crystal & symmetry & functional & result \\
\hline
La6Ge2SiTe3 & C2/m & r²SCAN+rVV10 & sunlight absorbed by an opaque piece 63 %; daylight through a 10 nm film 45 %; width of hyperbolic range 0.00 eV; mean interband ε2 from 800 to 2500 nm 13 \\
MgBi$_{2}$ & P4/nmm & r²SCAN+rVV10 & states at the Fermi level per eV per atom of its element (Bi 6s) 0.015; states at the Fermi level per eV per atom of its element (Bi 6p) 0.36 \\
Ruddlesden–Popper Cs$_{3}$Cd$_{2}$Cl$_{7}$ & - & r²SCAN+rVV10 & theoretical least direct gap 3.62 eV \\
Y$_{2}$TaNbSi$_{2}$ & P-4m2 & r²SCAN & elastic constant (C11) 164 GPa; elastic constant (C12) 127 GPa; elastic constant (C13) 55.7 GPa; elastic constant (C33) 187 GPa; elastic constant (C44) 73.0 GPa; elastic constant (C66) 112 GPa \\
Ag$_{2}$SiTe$_{3}$ & P2$_{1}$/c & r²SCAN+rVV10 & elastic constant (C46) 1.3 GPa \\
Co$_{10}$GeB$_{3}$ & Fm-3m & r²SCAN & mean Bader charge (Co) 0.12 e; mean Bader charge (Ge) 0.26 e; mean Bader charge (B) -0.48 e \\
Rb$_{2}$MgPu$_{3}$O$_{12}$ & P-1 & r²SCAN+U & other spins edge below the valence band top 0.41 eV; other spins edge above the conduction band bottom 0.11 eV \\
SrCoTaO$_{5}$ & C2/c & r²SCAN+U & mean electron effective mass 16.00 m_e \\